Calculated properties

Cr on Hf's site in free-standing monolayer 1T-HfS2 was studied in HSE06, where its ground-state charge for electron chemical potential at midgap equals -1 e, its maximum stable charge state equals 1 e and its stable charge state, min. equals -1 e.
Se/2H-WSe₂ (adatom on a free-standing monolayer, ε_xx = ε_yy = +4%) was studied in r2SCAN+rVV10, where its ground-state charge for electron chemical potential at midgap equals 0.00 e.
Within rev-vdW-DF2, isolated nickel adatom on an unsupported 2H-MoTe₂ monolayer is found to have a ground-state charge for electron chemical potential at midgap of 0.00 e.
Within HSE06, Ge on S's site in free-standing monolayer GeS (puckered) is found to have a ground-state charge for electron chemical potential at midgap of 0.00 e, a maximum stable charge state of 1 e and a stable charge state, min. of -1 e.
substitutional Ag on the Sn site in freestanding SnO monolayer was studied in rev-vdW-DF2, where its ground-state charge for electron chemical potential at midgap equals -1 e.
Within r2SCAN+rVV10, O on an outer site of N in free-standing monolayer WSi2N4 is found to have a ground-state charge for electron chemical potential at midgap of 1 e.
Within r2SCAN+rVV10, an adatom of S on free-standing monolayer MoS2 (2H) under 2% biaxial tension is found to have a ground-state charge for electron chemical potential at midgap of 0.00 e.
Within HSE06, isolated cobalt adatom on an unsupported 2H-MoSe₂ monolayer is found to have a ground-state charge for electron chemical potential at midgap of 1 e, a maximum stable charge state of 1 e and a stable charge state, min. of 0.00 e.
an adatom of Cu on free-standing monolayer h-BN was studied in dielectric-dependent range-separated hybrid r2SCAN, where its ground-state charge for electron chemical potential at midgap equals 0.00 e, its maximum stable charge state equals 1 e and its stable charge state, min. equals -1 e.
Within rev-vdW-DF2, substitutional Ta on the W site next to S vacancy in freestanding 2H-WS₂ monolayer is found to have a ground-state charge for electron chemical potential at midgap of -1 e.
a vacancy of Se in free-standing monolayer WSSe (Janus 2H) was studied in dielectric-dependent range-separated hybrid r2SCAN, where its ground-state charge for electron chemical potential at midgap equals 0.00 e, its maximum stable charge state equals 0.00 e and its stable charge state, min. equals -1 e.
Within HSE06, monolayer puckered SnSe (free-standing) containing Se_Sn is found to have a ground-state charge for electron chemical potential at midgap of -2 e, a maximum stable charge state of 0.00 e and a stable charge state, min. of -2 e.
Within HSE06, substitutional defect Si_Sn in an unsupported 1T-SnS₂ sheet one monolayer thick (remark: a further charge may be stable) is found to have a ground-state charge for electron chemical potential at midgap of 0.00 e, a maximum stable charge state of 2 e and a stable charge state, min. of 0.00 e.
substitutional Bi on the Ga site in freestanding GaS monolayer was studied in dielectric-dependent range-separated hybrid r2SCAN, where its ground-state charge for electron chemical potential at midgap equals 0.00 e, its maximum stable charge state equals 2 e and its stable charge state, min. equals -2 e.
Bi adatom on freestanding monolayer 1T-PtSe₂ was studied in r2SCAN+rVV10, where its ground-state charge for electron chemical potential at midgap equals 0.00 e.
Within dielectric-dependent range-separated hybrid r2SCAN, substitutional defect C_Se in an unsupported 1T-HfSe₂ sheet one monolayer thick (remark: a charge is only barely stable) is found to have a ground-state charge for electron chemical potential at midgap of -2 e, a maximum stable charge state of 2 e and a stable charge state, min. of -2 e.